First-principles data

Q: What does r2SCAN+rVV10 give for a Pca2_1 ZrO<sub>2</sub> (001) slab in vacuum (6 cation layers) (c-axis polarization, (1×2) surface cell, passivated with 2 OH⁻ at the positive polar face and 2 H⁺ at the negative polar face, 1 Nb on Zr sites plus 1 N on O sites in a 53 Å² cell, dopants in the top cation layer at the positive polar face) (remark: this method missed its lab check; includes a lasting rearrangement of the host)?
A: The segregation energy from the film center, negative if favorable is -1.122 eV per Nb.